1. fluorinated m-HfO2(-111) with 18.3 F/nm², reaction HfH2* + 2 F* → Hf vacancy + HfH2F2(g) at a top Hf atom (originally bonded to 6 F; already out on the surface, 6.3 Å from its lattice site), in a rebuilt form of the surface, 1.31 nm² cell: HSE06-D3(BJ)//r2SCAN+rVV10 (remark: not checked against measurements; includes a rearrangement of the surface; the surface has many rebuilt forms, and lower ones may exist; the surface is metastable, as it has a lower form) E_des(etch product) 2.54 eV
2. δ-phase ZnCl2(100), reaction Zn(Me2amd)2* → Zn vacancy + Zn(Me2amd)2(g) (Me2amd = N,N'-dimethylacetamidinate) at a top Zn atom (originally bonded to 4 Cl), 1.82 nm² cell: rev-vdW-DF2//r2SCAN+rVV10 (remark: not checked against measurements; a state may be metastable) E_des(etch product) 2.42 eV
3. clean CaO(100) slab, reaction CaCl2(TMEDA)* + 2 H* (on O) → Ca vacancy holding 2 H + CaCl2(TMEDA)(g) (TMEDA = tetramethylethylenediamine) at a top Ca atom (originally bonded to 5 O), 1.37 nm² cell: ωB97M-V//r2SCAN+rVV10 (remark: not checked against measurements; a state may be metastable) E_des(etch product) 3.36 eV
4. (110) CoF2, reaction Co(acac)* + F* → Co vacancy + CoF(acac)(g) at a top Co atom (originally bonded to 5 F), 1.25 nm² cell: r2SCAN+rVV10 (remark: not checked against measurements) E_des(etch product) 4.27 eV
5. (01-12) InF3, reaction In(CF3COO)3* → In vacancy + In(CF3COO)3(g) at a top In atom (originally bonded to 6 F), 1.17 nm² cell: ωB97M-V//r2SCAN+rVV10 (remark: not checked against measurements; a state may be metastable) E_des(etch product) 4.10 eV
6. (-111) HfF4, reaction Hf(Me2amd)3* + F* → Hf vacancy + HfF(Me2amd)3(g) (Me2amd = N,N'-dimethylacetamidinate) at a top Hf atom (originally bonded to 6 F), 1.78 nm² cell: rev-vdW-DF2//r2SCAN+rVV10 (remark: not checked against measurements; a state may be metastable) E_des(etch product) 2.80 eV
7. fluorinated bixbyite In2O3(111), with 3.4 F per nm², reaction In(OiPr)2* + F* → In vacancy + InF(OiPr)2(g) at a top In atom (originally bonded to 3 O and 3 F), 1.78 nm² cell: ωB97M-V//r2SCAN+rVV10 (remark: not checked against measurements) E_des(etch product) 7.46 eV
8. (110) MgF2, reaction Mg(Me2amd)* + F* → Mg vacancy + MgF(Me2amd)(g) (Me2amd = N,N'-dimethylacetamidinate) at a top Mg atom (originally bonded to 5 F), 1.58 nm² cell: r2SCAN+rVV10 (remark: not checked against measurements) E_des(etch product) 5.72 eV
9. α-AlF3(11-20), reaction AlI3* → Al vacancy + AlI3(g) at a top Al atom (originally bonded to 5 F), 1.39 nm² cell: ωB97M-V//r2SCAN+rVV10 (remark: not checked against measurements; a state may be metastable) E_des(etch product) 2.56 eV
10. fluorinated α-Al2O3(0001), with 10.2 F per nm², reaction Al(SCH3)* + 2 F* → Al vacancy + AlF2(SCH3)(g) at a top Al atom (originally bonded to 3 F and 3 O), in a rebuilt form of the surface, 1.37 nm² cell: HSE06-D3(BJ)//r2SCAN+rVV10 (remark: not checked against measurements; the surface has many rebuilt forms, and lower ones may exist) E_des(etch product) 5.45 eV
11. pristine rutile GeO2(110), reaction Ge(HCOO)4* + 4 H* (on O) → Ge vacancy holding 4 H + Ge(HCOO)4(g) at a top Ge atom (originally bonded to 5 O), 1.43 nm² cell: ωB97M-V//r2SCAN+rVV10 (remark: not checked against measurements; a state may be metastable; sensitive to the slab's thickness) E_des(etch product) 2.83 eV
12. CoCl2(10-14) with one added CoCl2 unit, reaction Co(Me2amd)* + Cl* → CoCl(Me2amd)(g) (Me2amd = N,N'-dimethylacetamidinate) at the added Co atom (originally bonded to 4 Cl), 1.49 nm² cell: RPBE//r2SCAN+rVV10 (remark: not checked against measurements; another spin state is close in energy; its electronic state is in doubt) E_des(etch product) 0.30 eV